We ran r2SCAN meta-GGA on Nb1 O8 P2 Sr1 (space group C2/m, no. 12) and found that its absolute value of the nuclear quadrupole coupling constant of niobium is 73.5 MHz, its highest pure quadrupole resonance frequency of niobium is 12.0 MHz, its electric field gradient (EFG) V_zz at phosphorus nuclei is -3.34 ×10²¹ V/m² and its η of the EFG at P is 0.60.
We ran r2SCAN+rVV10 on K3RuCl6 (space group P21/c) and found that its mean atoms-in-molecules (AIM) basin volume for K is 20.9 Å3, its mean atoms-in-molecules (AIM) basin volume for Ru is 13.5 Å3 and its mean atoms-in-molecules (AIM) basin volume for Cl is 32.2 Å3.
When C12H16Br2N4NiO4 (space group P21/c, no. 14) is calculated with r2SCAN+rVV10 shifted to the HSE06 gap, the refractive index at 589 nm at 13° to the c axis is 1.57, the n (E ∥ b, λ = 589 nm) is 1.85 and the RI at 589 nm (vibration direction 34° from a) is 1.86.
We ran r2SCAN meta-GGA on the cesium protactinium oxide Cs2PaO4 (space group I4/mmm, no. 139) and found that its electronic density of states at the Fermi level N(E_F) is 0.24 per eV per atom.
We ran HSE06 hybrid DFT on the cesium rubidium sodium chloride Cs3Rb4NaCl8 (space group R-3m, no. 166) and found that its theoretical energy band gap is 6.06 eV.
We ran HSE06 hybrid DFT on K2CdP2O6 (space group C2/m) and found that its theoretical direct band gap is 5.56 eV and its theoretical E_gap with SO coupling is 5.20 eV.
When Rb2BaInSb2 (space group Pmc21) is calculated with r2SCAN+rVV10, the first-neighbor distance r(In–Sb) is 2.88 Å, the first-neighbor distance r(Ba–Sb) is 3.55 Å and the first-neighbor distance r(Rb–Sb) is 3.58 Å.
When Br4 F1 Rb5 (space group I4, no. 79) is calculated with r2SCAN+rVV10 shifted to the HSE06 gap, the optical absorption edge at 1 μm⁻¹ (direct transitions only) is 5.51 eV, the theoretical E_onset − E_g is 0.03 eV, the optical absorption edge at 10 μm⁻¹ (direct transitions only) is 6.50 eV, the α at 589 nm (direct transitions only) is 0.00 per μm and the ideal solar cell efficiency for a 0.5 μm thick absorber with direct absorption only is 0.0 %.
When Cl2 Cs6 I2 S1 (space group C2/m, no. 12) is calculated with r2SCAN+rVV10, the energy above the ground-state hull is 81 meV per atom, the cohesive energy E_c is 2.98 eV/atom, the volumetric mass density is 3.30 g/cm^3 and the formation enthalpy with spin-orbit coupling is -1.770 eV/atom.
We ran r2SCAN meta-GGA on NbCo4Ru intermetallic (space group F-43m, no. 216) and found that its intraband plasma frequency is 3.13 eV, its square root of the mean-square Fermi velocity is 2.54 ×10⁵ m/s, its ρλ is 14.4 ×10⁻¹⁶ Ω m² and its spin polarization of the current is 48 %.
We ran r2SCAN+rVV10 shifted to the HSE06 gap on the lithium protactinium tin chloride Li2PaSnCl8 (space group P-1, no. 2) and found that its index of refraction at 31° to the b-axis for a wavelength of 589 nm is 1.74, its RI at 589 nm (vibration direction 37° from a) is 1.81 and its refractive index at 589 nm at 10° to the c axis is 1.84.
We ran r2SCAN meta-GGA on Rh2Ir (space group I4/mmm) and found that its electronic density of states at the Fermi level N(E_F) is 1.05 per eV per atom.